Calculated properties

r2SCAN gives an In atom (bonded to 5 O; to 6 O without the defect; 2.16 Å from the defect) at an O vacancy with one H 2.9 Å away (charge -1; as H on metal; the missing O was bonded to 3 In and 1 Zn; the metals nearest to the vacant site are In at 1.9 Å, In at 2.1 Å, Zn at 2.2 Å, In at 2.2 Å and In at 3.6 Å) in a-In–Ga–Zn–O with cation ratio In:Ga:Zn = 4:1:1 (remark: not checked against measurements; a learned potential made the glass; it may ionize in a larger cell; metals trap two of the electrons, and in HSE06 such forms are almost never as stable as charge +1; without the cell's charged background, about 0.2 eV higher per unit of positive charge; with the core hole its sign may differ) an initial-state In 1s binding energy relative to the average for indium in the defect-free film of -0.31 eV and an initial-state In 1s core-level shift (CLS) from the same atom's binding energy in the pristine structure of 0.49 eV.